Calculated properties

When Cs3CuF6 (P-1) is calculated with HISS (remark: without LO-TO splitting), the ω_max(Γ) is 518 cm-1.
We ran PBEsol on HSE06 bands + spin-orbit coupling on cubic dicalcium stannide (-1% [001] uniaxial strain) and found that its one-third of the trace of the electron mobility tensor at room temperature is 140.5 cm²/Vs, its electron mobility along the stress direction at room temperature is 148.3 cm²/Vs, its mean transverse electron mobility (⊥ to the loading axis, 300 K) is 136.6 cm²/Vs, its one-third of the trace of the hole mobility tensor at room temperature is 12.30 cm²/Vs, its longitudinal hole mobility μh (along the stress, T = 300 K) is 15.34 cm²/Vs and its 300 K mobility of holes averaged over directions perpendicular to the stress is 10.78 cm²/Vs.
When Mg2SrS3 (P-3m1) is calculated with r²SCAN, the lowest optical phonon frequency at Γ (imaginary shown as negative) is 105.9 cm-1, the orientation-averaged phonon thermal conductivity at room temperature is 3.741 W/(m K), the phonon thermal conductivity κph in the plane normal to c at room temperature is 3.973 W/(m K), the lattice thermal conductivity κL along c at room temperature is 3.276 W/(m K) and the average lattice thermal conductivity of the isotopically pure crystal at room temperature is 3.788 W/(m K).
When BeZnS2 (Pmn21) is calculated with HSE, the calculated direct band gap is 3.912 eV.